Relaxed structures from a DFT study of these cases:
- Sn on Ga's site with added H near the interface of amorphous HfO2 on amorphous InGaZnO4
- Sn on Ga's site near the interface of amorphous HfO2 on amorphous InGaZnO4

They can include metastable forms and reference structures, such as a clean host or a free molecule. Learned potentials proposed many of the starting structures, and made any amorphous part.

A periodic cell (Ga20Hf40In20O160Zn20), relaxed in r2SCAN:
260
Lattice="11 0 0 0 11 0 0 0 26.3517" pbc="T T T"
O 7.942 1.046 0.064
O 6.091 8.397 0.12
In 1.744 9.295 0.3
O 4.458 5.718 0.429
O 5.195 0.125 0.521
Ga 0.867 4.345 0.733
O 3.486 8.271 0.674
O 10.35 5.579 0.843
In 9.573 2.153 0.926
Zn 5.248 2.075 1.043
O 0.203 7.954 1.147
O 7.647 9.796 1.527
Zn 6.965 7.494 1.626
O 7.188 5.434 1.669
In 4.853 9.586 1.855
In 9.709 9.574 1.878
O 0.775 10.278 1.919
Zn 7.283 0.627 2.044
In 1.898 1.033 1.953
O 0.771 2.854 2.021
O 1.839 5.394 1.985
O 3.656 2.166 2.217
Ga 9 5.524 2.208
In 3.66 6.601 2.177
O 8.784 7.472 2.291
O 6.643 2.454 2.388
Ga 0.682 6.806 2.518
O 9.286 0.84 2.629
O 9.223 3.678 2.646
O 5.35 7.762 2.819
Zn 2.918 3.777 2.914
Zn 6.21 4.261 2.948
O 3.231 10.443 2.939
O 2.034 7.86 3.115
O 4.482 4.915 3.448
O 5.862 10.897 3.373
O 10.452 5.965 3.629
Zn 4.271 0.98 3.741
Ga 1.644 9.616 3.671
In 0.083 3.897 3.804
Zn 8.109 2.511 3.899
O 10.283 9.334 3.977
O 1.245 0.615 4.144
O 7.624 6.044 4.518
In 9.059 7.637 4.491
In 10.157 0.452 4.562
O 1.965 4.016 4.607
In 5.707 7.282 4.823
Ga 6.82 10.443 4.847
O 6.705 3.385 5.01
O 3.583 6.818 5.05
O 7.252 8.71 5.006
O 8.125 0.751 5.234
O 10.128 2.674 5.161
O 3.727 1.914 5.332
In 3.699 4.782 5.522
O 1.853 9.264 5.563
Ga 7.238 4.894 5.905
In 1.966 0.944 6.109
Zn 5.379 2.264 6.123
O 5.888 0.167 6.278
O 5.641 5.724 6.348
Ga 2.924 7.962 6.287
O 9.937 7.58 6.419
O 10.902 0.008 6.486
Zn 0.157 9.062 6.599
O 4.693 8.537 6.726
Ga 10.503 3.093 6.922
Ga 7.633 0.995 7.12
O 0.01 4.831 7.207
O 8.301 4.957 7.404
O 3.411 4.363 7.526
Ga 9.725 6.159 7.529
Ga 4.797 10.23 7.452
O 0.962 2.134 7.643
O 3.069 10.908 7.59
O 6.427 2.323 7.699
O 9.11 2.213 7.771
Zn 5.556 7.054 7.783
O 2.095 7.254 7.793
Zn 1.723 5.264 7.911
O 8.377 10.613 8.087
In 10.282 0.473 8.472
O 0.495 9.594 8.65
O 7.114 7.431 8.807
In 7.712 3.482 8.97
O 5.692 10.55 8.977
Ga 2.238 10.202 9.11
O 10.193 6.698 9.238
Zn 1.901 2.403 9.292
Ga 4.205 4.517 9.303
O 4.499 6.464 9.299
In 7.383 9.354 9.456
Zn 5.351 1.362 9.641
Ga 2.776 7.253 9.624
O 3.856 2.681 9.655
O 3.526 9.024 9.653
O 2.363 5.335 9.851
Ga 10.798 8.374 9.901
O 6.074 4.496 10.032
O 1.948 0.576 10.24
O 7.071 1.954 10.324
O 10.092 1.034 10.43
O 9.11 3.969 10.459
In 6.283 6.623 10.618
O 9.236 9.09 10.553
Ga 9.624 5.71 10.712
O 1.338 7.891 10.767
O 1.321 3.004 11.068
O 6.16 8.926 11.249
Ga 4.453 9.728 11.191
O 4.73 0.545 11.415
In 8.328 0.743 11.449
Zn 0.582 0.372 11.614
Ga 1.883 4.775 11.591
O 8.226 6.51 11.555
In 3.24 1.955 11.748
Zn 6.591 3.353 11.795
O 0.041 5.267 11.797
In 10.319 3.246 12.119
O 3.605 4.031 12.105
O 4.983 6.8 12.201
O 3.228 9.242 12.508
In 9 8.415 12.605
O 0.236 9.791 12.608
Ga 1.489 8.326 12.75
O 7.612 2.067 12.902
O 2.265 6.229 12.938
O 8.252 10.409 12.992
O 10.612 1.453 13.065
Ga 4.185 5.46 13.095
O 6.178 4.516 13.294
O 10.773 7.44 13.261
Zn 5.867 8.144 13.306
O 2.416 1.004 13.393
Zn 7.761 5.765 13.528
O 1.015 3.776 13.689
O 9.375 4.594 13.791
O 7.607 7.64 13.908
Zn 10.069 10.716 13.931
Hf 0.367 5.71 14.041
Zn 3.141 10.236 14.165
Hf 7.095 1.098 14.581
Hf 1.134 1.997 14.564
O 5.221 2.121 14.767
O 1.989 8.613 14.821
O 4.375 5.55 14.949
O 4.872 8.488 14.931
Hf 5.763 4.039 15.328
O 8.581 0.015 15.449
O 0.385 0.141 15.484
O 10.36 2.522 15.647
O 7.598 2.725 15.64
O 1.764 5.914 15.639
Hf 3.367 7.251 15.671
Hf 9.158 4.15 15.849
O 10.254 5.896 15.781
O 5.868 10.896 15.77
O 7.255 5.301 15.906
O 2.449 2.429 16.011
O 3.163 10.728 16.062
Hf 4.415 1.302 16.513
Hf 9.764 0.919 16.683
Hf 5.868 9.08 16.685
Hf 1.329 9.723 16.744
O 4.731 3.511 17
O 7.517 8.063 17.054
O 10.712 8.204 17.077
Hf 0.605 6.337 17.27
O 4.632 7.577 17.319
O 2.22 7.873 17.32
O 0.302 4.177 17.414
Hf 2.164 3.412 17.741
O 8.824 4.63 17.805
Hf 7.378 5.991 17.869
O 10.65 10.591 17.904
O 5.878 1.318 18.034
Hf 9.147 8.798 18.204
O 3.482 1.956 18.407
O 9.418 1.966 18.352
O 2.295 10.267 18.418
O 2.335 5.298 18.544
O 8.131 10.541 18.492
O 5.272 9.73 18.589
O 6.109 4.957 18.843
O 1.093 2.276 19.025
Hf 5.351 3.086 19.047
Hf 3.518 8.477 18.976
Hf 10.249 3.711 19.174
O 10.794 6.028 19.248
O 8.413 7.151 19.201
Hf 6.38 0.187 19.739
Hf 9.765 0.43 19.757
Hf 2.631 0.76 19.831
O 1.645 7.917 19.826
O 10.021 9.144 20.021
O 6.957 2.426 20.145
O 8.81 4.638 20.348
Hf 1.598 5.922 20.33
O 4.137 7.09 20.308
O 4.691 1.201 20.473
O 0.649 0.197 20.705
O 4.392 3.848 20.72
O 3.209 9.87 20.668
O 9.818 2.232 20.813
O 0.575 4.177 20.829
Hf 9.409 6.479 20.896
O 8.163 0.13 20.963
Hf 0.778 9.16 21.171
O 2.428 2.02 21.497
O 6.071 9.797 21.469
Hf 7.753 3.485 21.653
Hf 4.622 5.673 21.708
O 0.198 7.04 21.777
Hf 0.527 2.364 21.884
O 8.116 7.733 21.854
O 6.59 5.209 22.034
O 2.546 5.867 22.108
Hf 4.283 2.327 22.325
Hf 4.258 9.319 22.356
Hf 7.995 9.682 22.388
O 10.164 9.531 22.626
O 2.159 8.692 22.667
O 8.974 5.428 22.768
O 4.138 0.252 22.911
O 6.307 2.457 22.879
O 5.092 7.375 22.998
O 4.206 4.245 23.231
O 8.858 2.806 23.27
O 0.656 0.837 23.488
Hf 7.3 6.648 23.462
Hf 1.565 6.959 23.489
O 0.518 3.426 23.585
O 8.552 0.055 24.024
O 7.255 8.699 24.081
O 3.339 2.123 24.368
Hf 9.738 4.387 24.365
Hf 10.458 10.433 24.419
Hf 7.424 1.96 24.548
O 6.171 0.318 24.616
O 0.124 6.015 24.607
O 4.059 9.286 24.551
O 3.004 6.346 24.737
O 5.932 5.829 24.814
O 0.645 8.631 24.934
Hf 4.179 0.271 24.965
Hf 1.256 2.048 25.033
O 8.548 6.33 25.131
Hf 4.006 4.333 25.206
Hf 4.651 7.416 25.306
O 8.241 3.612 25.578
O 5.575 3.106 25.788
Hf 7.317 9.995 25.779
O 10.762 3.304 25.948
Hf 10.166 7.263 25.863
O 9.319 9.233 25.908
O 10.851 0.779 25.973
O 2.276 3.702 26.054
O 2.418 0.36 26.172
Zn 6.82 4.79 26.236
